Computed values

crystal; symmetry; case; functional; remark; result
Cd2Zn3STe4; R3m, rhombohedral; -; PET-MAD-S 1.6 (machine-learned potential); -; "shear modulus (Hill average) 18.60 GPa; Young's modulus (Hill average) 49.06 GPa; elastic constant C11 69.71 GPa; elastic constant C12 30.59 GPa; elastic constant C13 29.33 GPa; elastic constant C33 91.07 GPa"
YAgSSe; Cmm2; -; PET-OMat-S (machine-learned potential); -; lowest optical phonon at the zone centre (negative if imaginary) 37.85 cm⁻¹
Nb2Fe; P-3m1, trigonal; -; HSE06; -; calculated band gap 0.00 eV
AgGa3As2Se2; P-4m2; -; r²SCAN; -; elastic Debye temperature 262.7 K
Sr2PbO4 (strontium orthoplumbate); Cmce, orthorhombic; lattice fixed to that of Sr2SnO4; r²SCAN; -; "mean distance to the nearest neighbour 2.172 Å; mean distance from the Pb site to its 6 nearest neighbours 2.104 Å"
NiTi; P21/m; +3.6% shear strain between [100] and [010]; MEAM (force field); "doubtful: it relaxed to a cell whose proportions differ from the given one's by over 8%; without LO-TO splitting"; highest zone-center phonon 314 cm-1
MgTi3C; Pm-3m, cubic; -; LDA; -; "Poisson's ratio (Hill average) 0.211; longitudinal speed of sound in a polycrystal 8.428 km/s; transverse speed of sound in a polycrystal 5.099 km/s; elastic Debye temperature 686.1 K"
delta-AuSn; -; (0001) biaxial strain, ε = -1.2%; r²SCAN; -; lowest optical phonon at the zone centre (negative if imaginary) 53.85 cm⁻¹